Y6WO12 (space group #148), +1.2% uniaxial strain along [0001]
functional: HSE06 hybrid DFT
wavenumber of the lowest-lying optical phonon at the Brillouin zone centre (negative if imaginary): 112.0 cm⁻¹

LiYI4 (space group #10)
functional: PBE0-1/3
calculated band-gap energy: 4.47 eV

Cs2ZnF5 (space group P4/mmm), +1% biaxial strain in the (001) plane
functional: HSE06 hybrid DFT
strain energy per atom: 0.517 meV per atom
avg. in-plane stress (+ = tension): 0.310 GPa

Ba2HgS2Br2 (space group #12)
functional: HISS+SOC
remark: doubtful
reciprocal of the direction-averaged inverse hole effective mass: 1.568 m_e